K3Na2AuO2Te in P-4m2
functional: r2SCAN+D3(BJ)-ATM
hole mass (harmonic mean over directions): 1.490 m_e

triclinic C$_{9}$H$_{6}$FNO$_{3}$Se in P$\bar{1}$
functional: rVV10
remark: doubtful
hole mass (harmonic mean over directions): 2.843 m_e

NaRb2Ag3BiSb in R3m
functional: PBEsol
hole mass (harmonic mean over directions): 1.036 m_e
elastic constant C11: 26.09 GPa
elastic constant C12: 11.00 GPa
elastic constant C13: 3.87 GPa
elastic constant C33: 17.81 GPa

rhombohedral Al$_{3}$As$_{7}$Ga$_{3}$In in R3m, -2.25% biaxial strain in the (0001) plane, other dimensions held
functional: r²SCAN
hole mass (harmonic mean over directions): 0.270 m_e
energy relative to the unstrained cell: 13.92 meV/atom
mean in-plane stress, positive in tension: -4.417 GPa

tetragonal Se$_{2}$Sr$_{2}$Te in I4/mmm, at 1 GPa
functional: rMS-RPBEl
hole mass (harmonic mean over directions): 0.604 m_e

hexagonal AlAsHRb in P6$_{3}$mc
functional: HLE17
hole mass (harmonic mean over directions): 0.387 m_e

orthorhombic tridymite (silica) in C222$_{1}$
functional: HISS
remark: doubtful
hole mass (harmonic mean over directions): 2.072 m_e

Ba2MgF6 in I4/mmm
functional: r²SCAN
remark: doubtful
hole mass (harmonic mean over directions): 3.475 m_e